DFT results

We ran r2SCAN meta-GGA on BaSr₂RhIn [P4/mmm] and found that its unscreened Drude plasma frequency ħω_p is 3.06 eV, its lowest of the three principal unscreened plasma energies is 2.58 eV, its energy of the lowest-lying plasmon is 8.47 eV, its negative of the ratio of the real to the imaginary part of the permittivity at 633 nm is 0.11, its percentage of solar radiation absorbed by an opaque slab is 52 % and its fraction of daylight transmitted by a 10-nm-thick film is 44 %.